Calculations on PtAl2 (Fm-3m) (fluorite-type structure, under a constant hydrostatic tension of 2 GPa, in shear on (001) along [110], other stresses relaxed, stress and strain counted from the hydrostatic state) with r²SCAN (remark: past the first instability in r2SCAN) yield a strain enthalpy at 14% shear strain of 50.7 meV per atom, a strain enthalpy at 17.5% shear strain of 77.0 meV per atom, a strain enthalpy at 21% shear strain of 106.5 meV per atom, a strain enthalpy at 24.5% shear strain of 140.2 meV per atom, a strain enthalpy at 28% shear strain of 177.6 meV per atom and a strain enthalpy at 31.5% shear strain of 218.5 meV per atom.
Calculations on the band of the C-H stretch of CH3 bonded to O (the highest in wavenumber of 3 such; one mode per cell) at the reacting site before the step OMe* + H* → MeOH (earlier: MeOH dissociates at a bond to H) on bare Ir(111) (1.0 nm² cell) with PBEsol (remark: not checked against measurements) yield an I_IR per cell (E ⊥ surface) of 11 km/mol.
With HISS, we obtain for C on the O site neighboring F on the O site in alpha-quartz SiO2 (P3_221) (overall spin moment 0 μB when the defect charge is +1, 1 μB when it is 0) (remark: this method missed its lab check) a (0/+1) donor level above the valence band of 2.05 eV and a (0/+1) donor level below the conduction band of 6.92 eV.
Calculations on Si3H8* dissociation to SiH3SiH2* and SiH3* on the Si-terminated Mo3Si(110) surface at a precoverage of 8.9 Cl nm⁻² (surface cell area 1.35 nm²) with RPBE//rev-vdW-DF2 (remark: not checked against measurements; the layer rearranges into a higher form than its reference, and a lower one may exist) yield a Δ_rE for separately adsorbed species of 3.11 eV.
Calculations on a surface O atom (bonded to 2 Zr, and to Al of the adsorbate; 0.6 Å below the adsorbate-free surface's top heavy atom) beside the adsorbed product of the step O-H* + AlMe2Cl → O-AlMeCl* + CH4 on hydroxylated m-ZrO2(001) at a bridging OH coverage of 7.5 nm⁻² (θ = 0.93 nm⁻²) with PBEsol ΔSCF on r2SCAN+rVV10 geometries (remark: its lab check passed, but had no case like this; the product may have lower forms) yield an O 1s core ionization energy (relative to the vacuum level of the surface with no adsorbate, calibrated using one experimental peak) of 535.12 eV and an O 1s binding energy shift relative to the substrate peak of -0.01 eV.
Calculations on a Si atom (bonded to 2 Si at 2.31 to 2.35 Å and 1 Ge at 2.40 Å; 2.4 Å from the defect's centre; 1.7 Å into the Si0.75Ge0.25 from the Si0.75Ge0.25/SiO2 interface at the channel's upper face) at a Si vacancy with added 3 H (charge -1; 3.2 Å into the Si0.75Ge0.25 from the Si0.75Ge0.25/SiO2 interface at the channel's upper face) in a stack of HfO2/SiO2 on Si0.75Ge0.25(001) strained to Si with HSE06 ΔSCF (remark: atoms' shifts narrowly missed their lab check; one small model of the interface; the alloy is an ordered stand-in; the frozen core made Si's shifts 12% too large in test molecules) yield a defect-induced shift in the Si 2p binding energy of the same atom of -1.39 eV.
Calculations on Sn at a substitutional site neighboring Zn at a substitutional site in diamond cubic Si (overall spin moment 0 μB when the defect charge is 0, 1 μB when it is -1) with HSE06 (remark: such energies were too low in their lab check) yield an E_em for electron capture at q = 0 (vertical, if radiative) of 0.56 eV, a vertical electron photoionization energy of the defect in charge state -1 of 0.78 eV, a photon energy of vertical emission on hole capture at charge -1, if radiative of 0.36 eV and a vertical optical transition energy for hole ionization at q = 0 of 0.58 eV.
With HSE06-D3(BJ)//r2SCAN+rVV10, we obtain for the etch step (*N)2(*NH)Si(NH2) + HBr(g) → (*N)2(*NH)SiBr + NH3(g) (HBr replacing NH2) on (0001) surface of β-Si3N4 with 6.0 NH2 nm⁻² and 6.0 NH nm⁻² (1.50 nm² surface cell) (remark: r2SCAN+rVV10 missed its lab check on barriers; a higher saddle may lie on the way; the saddle covers only a later part of the step) an activation energy E_a, referenced to the adsorbed state of 1.99 eV.
With r2SCAN+rVV10, we obtain for a single N adatom on monolayer 1T-HfS2 (remark: may depend on the cell and k-mesh) a d_TS(ad–S), shortest, lowest-barrier hop of 1.60 Å, a saddle-point height over the outermost atom of the clean surface, lowest-energy hopping path of 1.50 Å, a Bader charge at the transition state for the most favourable hop of -0.75 e and an abs(m_s) of the adatom from Hirshfeld partitioning, saddle point of the lowest-barrier hop of 1.20 μ_B.
With LDA on r2SCAN+rVV10 geometries, we obtain for a wurtzite Al0.67Sc0.33N(0001) capacitor with short-circuited Mo(110) electrodes (8 cation planes thick, ordered alloy with zigzag chains of the rarer cation, bcc Mo strained to fit the film, abrupt single-domain model, with Al in place of all the outermost cations at its top interface, polarized toward the top interface) (remark: the same calculation in HSE06 missed its lab check) an electron Schottky barrier height with polarization pointing away from the interface of 0.67 eV, a Φ_n (P pointing toward the interface) of 1.03 eV, a Schottky barrier for holes Φ_Bp (P away from the contact) of 2.07 eV and a depth of the valence-band maximum below the electrode Fermi level (P toward the interface) of 1.71 eV.
With HSE06, we obtain for Ti on the Hf site neighboring H in an interstitial position in HfSiO4 (I4_1/amd) (charge 0, spin 1/2, about C1 symmetry, nucleus: O with 1 Si at 1.62 Å, 1 Ti at 2.14 Å and 1 Hf at 2.23 Å, 2.14 Å from the atom with the most spin) an isotropic hyperfine parameter a for ¹⁷O of 3.97 MHz, an A_dip(¹⁷O) (A∥ = A_iso + 2A_dip) of -1.75 MHz, a N↑ − N↓ in the atom's Voronoi cell of 0.015 electrons, a PAW-sphere s spin population of the atom of -0.001 electrons and a p-projected spin magnetization within the atom's PAW sphere of 0.003 electrons.
Calculations on a C-on-Si antisite defect neighboring P on the Si site in 4H-SiC (on two quasi-cubic Si lattice sites, total spin moment 1 μB in the 0 charge state and 0 μB in the -1 charge state) with DD-r2SCAN (remark: one charge is never the lowest (negative U); such values missed their lab check) yield a vertical electron photoionization energy of the defect in charge state -1 of 1.25 eV and a photon energy of vertical emission on hole capture at charge -1, if radiative of 2.26 eV.